{"compound": "low-density amorphous InGaZnO4 (mass density 5.24 g/cm³) containing an H_i defect", "system": "Ga-bound H in charge state -1, bond length 1.62 Å, min. H···O separation 2.50 Å", "method": "DFT (r2SCAN)", "remark": "a learned potential made the glass; this method's wavenumbers just missed their lab check", "highest harmonic vibrational frequency of H [cm⁻¹]": 1627, "QTAIM charge of H [e]": -0.45}